Within DFT-LDA, LaClAt₂ [R3m, #160] (biaxially strained by +3% in the (0001) plane) is found to have a calculated band gap of 1.82 eV. FePtAs₆ [C2/m, #12] was studied in r2SCAN meta-GGA, where its energy of formation equals -0.32 eV per atom. Co2PtNi [Amm2] (-3% biaxial strain in the (100) plane) was studied in GGA-PBEsol, where its largest spin moment on one atom equals 1.816 μB. CrC [I41/amd] was studied in PBEsol+DMFT, where its calculated band gap equals 0.00 eV. Ti₃Ni₃Ge₂Si [Imm2, #44] was studied in HSE06 hybrid DFT, where its calculated band gap equals 0.90 eV. Zr₄Pt₄SnGeSi₂ [Pm, #6] ([001] axis strained uniaxially by -2.4%) was studied in GGA-PBEsol, where its calculated band gap equals 1.06 eV. BaCu₂BiSb [Pmmn, #59] was studied in PET-OMat-S (machine-learned potential) (remark: without LO-TO splitting), where its top optical phonon equals 173 cm⁻¹. Ba₂Ir₄In₃Ga [P-4m2, #115] was studied in DFT-LDA (remark: doubtful), where its density of states within about 0.2 eV of the Fermi level equals 0.473 states/eV per atom. UIn [P4/mmm] was studied in HSE06 hybrid DFT (remark: doubtful: it relaxed to a cell whose proportions differ from the given one's by over 8%), where its net moment equals 1.58 μB per atom. 2H beta-CuCNS ([11-20] axis strained uniaxially by -1.5%) was studied in r2SCAN meta-GGA, where its hole mass (harmonic mean over directions) equals 0.835 m_e, its energy relative to the unstrained cell equals 0.465 meV/atom and its uniaxial stress, positive in tension equals -0.540 GPa. Within PBEsol+DMFT, PtCo₄Ni₃ [Pmm2, #25] (biaxially strained by -1% in the (010) plane) is found to have a largest lasting moment of a d shell in the paramagnet of 1.163 μB, a largest instantaneous moment of a d shell of 1.718 μB and a mass enhancement of the quasiparticles of 2.475. NiSe₂ (nickel diselenide) [R-3m, #166] was studied in HSE06+D3(BJ), where its density of states within about 0.2 eV of the Fermi level equals 0.396 states/eV per atom and its mean Fermi velocity equals 4.524 10⁵ m/s. SrCu2GeS4 [P3221] (+4.5% uniaxial strain along [11-20], other dimensions held) was studied in SevenNet-l3i5 (machine-learned potential), where its energy relative to the unstrained cell equals 10.26 meV/atom and its uniaxial stress, positive in tension equals 3.294 GPa. VTaFe₄ [F-43m, #216] was studied in SCAN (remark: doubtful: the cells may be in different spin or electronic states, so their differences needn't come from the stated change), where its density of states within about 0.2 eV of the Fermi level equals 0.811 states/eV per atom, its spin polarisation near the Fermi level equals 38.27 % and its largest spin moment on one atom equals 2.237 μB. Within r2SCAN-L, FePt₃Ni₂ [P1, #1] (ordered variant in P1) is found to have a density of states within about 0.4 eV of the Fermi level of 0.926 states/eV per atom, a spin polarisation near the Fermi level of -50.85 % and a largest spin moment on one atom of 3.144 μB. Within r2SCAN meta-GGA, SnSb₃ [R-3m, #166] ([11-20] axis strained uniaxially by -2%) is found to have a lattice constant a of 8.606 Å, a lattice constant c of 11.56 Å, a density of 6.587 g/cm³, a mean distance to the nearest neighbour of 2.889 Å, a shortest distance from Sn to its first shell of neighbours of 2.963 Å and a longest distance from Sn to its first shell of neighbours of 3.337 Å. Within SevenNet-0 (machine-learned potential), SrGeCl₆ [Fm-3m, #225] is found to have a lowest optical phonon at the zone centre (negative if imaginary) of -34.19 cm⁻¹. Within GGA-PBEsol, stannite Cu2HgGeS4 [I-42m] (-2% biaxial strain in the (110) plane) is found to have an energy relative to the unstrained cell of 6.786 meV/atom and a mean in-plane stress, positive in tension of -2.821 GPa. Within DFT-LDA, Au2SiSe3 [Cmc21] (remark: doubtful: it relaxed to a cell whose proportions differ from the given one's by over 8%) is found to have a hole mass (harmonic mean over directions) of 0.537 m_e. Fe₃Ni [P6₃/mmc, #194] (at 8 gigapascals) was studied in GGA-PBEsol, where its volume equals 9.8 Å³ per atom. Within vdW-DF3-opt2, BaCuSO [Pmmm, #47] ([001] axis strained uniaxially by +1.5%) is found to have a volume of 20.0 Å³ per atom. ZrTa₃C₂ [C2/m, #12] was studied in GGA-PBEsol, where its density of states within about 0.4 eV of the Fermi level equals 0.528 states/eV per atom. SiSb₄S₇ [P-3m1, #164] was studied in r2SCAN+rVV10, where its calculated smallest direct gap equals 0.471 eV. Within HISS, C₁₀H₁₀Br₂N₂ [P-1, #2] is found to have a calculated smallest direct gap of 2.531 eV and a hole mass (harmonic mean over directions) of 4.130 m_e. PtNi₃S₆ [R-3, #148] (R-3 ordering, 50% unlike pairs) was studied in PET-OMat-S (machine-learned potential), where its volume equals 15.7 Å³ per atom. Cs₄Au₂AsP [Amm2, #38] ([100] axis strained uniaxially by -1.6%) was studied in r2SCAN meta-GGA, where its mean electron mass equals 0.40 electron masses. C₈H₁₄O₄ [P1, #1] (at 1.5 gigapascals) was studied in r2SCAN+D3(BJ) (remark: doubtful), where its mean electron mass equals 5.84 electron masses. Within r2SCAN meta-GGA, W₂Ru₅Ni [Amm2, #38] ((001) in-plane biaxial strain of +2%, no out-of-plane cell relaxation) (remark: doubtful: the average over energy may be far from the value at the Fermi level itself, and can even change the other way) is found to have a density of states within about 0.2 eV of the Fermi level of 0.682 states/eV per atom. Mg₂CdZnO₄ [P3m1, #156] (biaxially strained by +2.4% in the (0001) plane) was studied in HISS, where its mean electron mass equals 0.40 electron masses. Within MACE-MPA-0 (machine-learned potential), Ag₂CdSiSe₂Te₂ [C2, #5] is found to have a lowest optical phonon at the zone centre (negative if imaginary) of 31.34 cm⁻¹. Within GGA-PBEsol, Zn3Cd3Se5Te [C2/m] is found to have a calculated band gap of 0.00 eV. Within DFT-LDA, IrMn [P4/mmm, #123] (biaxially strained by +1% in the (001) plane) is found to have a mean in-plane stress, positive in tension of 5.038 GPa.